DFT results

- Bi2S2AtI (Pmm2): r2SCAN+rVV10, averaged at 300 K direction-averaged hole mass 0.65 m0
- orthorhombic InS (Pnnm): r2SCAN+rVV10, averaged at 300 K direction-averaged hole mass 0.45 m0
- MgAgAs-type ScAuSn: r2SCAN+rVV10, averaged at 300 K direction-averaged hole mass 0.50 m0
- MgTeO4 (Cmmm): r2SCAN, averaged at 300 K direction-averaged hole mass 1.68 m0
- Ba2BiAlO6 (Fm-3m): a calculation of effective masses (r2SCAN on HSE06's structure, without spin-orbit coupling) direction-averaged hole mass 1.85 m0, electron density-of-states effective mass 0.16 m0, smallest principal value of the conduction-band effective mass tensor 0.17 m0, heaviest principal electron mass 0.17 m0, CB to CB+1 separation ΔE at the CBM k-point 5.00 eV, hole density-of-states effective mass 6.26 m0
- ordered MoBTe0.5Se2.5 (P3m1): r2SCAN+D4, averaged at 300 K direction-averaged hole mass 0.60 m0
- Cs2PdI6 (I4/mmm): r2SCAN+rVV10, averaged at 300 K direction-averaged hole mass 1.18 m0
- Na2AuSb (Cmcm): r2SCAN+rVV10, averaged at 300 K direction-averaged hole mass 0.34 m0
- PaNS (P4/nmm): r2SCAN+D4, averaged at 300 K direction-averaged hole mass 0.28 m0
- bismuth thioiodide (Pmmn): r2SCAN, averaged at 300 K direction-averaged hole mass 0.54 m0
- CdSb2O6 (P-31m): PBE, averaged at 300 K direction-averaged hole mass 4.52 m0
- chromium(III) oxide chloride (Pmmn): r2SCAN+U+rVV10, averaged at 300 K direction-averaged hole mass 1.19 m0
- Hg2MoO4 (Cmcm): r2SCAN, averaged at 300 K direction-averaged hole mass 0.98 m0
- Na4CdAs2 (R-3m): a calculation of effective masses (r2SCAN on HSE06's structure, without spin-orbit coupling) direction-averaged hole mass 1.28 m0, electron density-of-states effective mass 0.19 m0, smallest principal value of the conduction-band effective mass tensor 0.14 m0, heaviest principal electron mass 0.23 m0, CB to CB+1 separation ΔE at the CBM k-point 2.40 eV, hole density-of-states effective mass 3.09 m0
- WMo3Se2S6 (P-6m2): r2SCAN+D4, averaged at 300 K direction-averaged hole mass 0.81 m0
- Rb2HfBr6 (P-3m1): r2SCAN+rVV10, averaged at 300 K direction-averaged hole mass 2.02 m0
- lead monosulfide (Cmcm): r2SCAN+rVV10, averaged at 300 K direction-averaged hole mass 0.26 m0; vs experimental value: PbS (Fm-3m): hole mass 0.1 m_e (approximate)
- double perovskite Cs2AgAsCl6 (Fm-3m): r2SCAN, averaged at 300 K direction-averaged hole mass 0.45 m0
- davemaoite (monocalcium silicate) (Pm-3m): a calculation of effective masses (r2SCAN on HSE06's structure, without spin-orbit coupling) direction-averaged hole mass 1.52 m0, electron density-of-states effective mass 0.39 m0, smallest principal value of the conduction-band effective mass tensor 0.40 m0, heaviest principal electron mass 0.40 m0, CB to CB+1 separation ΔE at the CBM k-point 0.77 eV, hole density-of-states effective mass 3.91 m0
- CuHgSeCl (Pbam): r2SCAN+D4, averaged at 300 K direction-averaged hole mass 1.00 m0
- thallium tetrachloroaurate (C2/c): r2SCAN, averaged at 300 K direction-averaged hole mass 2.14 m0
- LuAlGeO5 (Pbam): r2SCAN, averaged at 300 K direction-averaged hole mass 6.65 m0
- anti-Ruddlesden–Popper Ca4As2O (I4/mmm): a calculation of effective masses (r2SCAN on HSE06's structure, without spin-orbit coupling) direction-averaged hole mass 0.77 m0, electron density-of-states effective mass 0.38 m0, smallest principal value of the conduction-band effective mass tensor 0.24 m0, heaviest principal electron mass 1.08 m0, CB to CB+1 separation ΔE at the CBM k-point 0.64 eV, hole density-of-states effective mass 1.28 m0
- silver diphosphide (P2_1/c): r2SCAN, averaged at 300 K direction-averaged hole mass 0.36 m0